First-principles data

According to r²SCAN+SOC, La3Y3InGa2Ge3 (space group C2) has a ΔHf of -0.83 eV per atom. At the LDA level, Sc₃HfCu₂ (space group P4/mmm) shows a ΔHf of -0.18 eV per atom. At the rVV10 level, GaSeCl (space group P2₁/m) shows a ΔHf of -0.87 eV per atom. According to rVV10, Ge₄AsP₃Se₄ (space group P1) has a ΔHf of -0.07 eV per atom.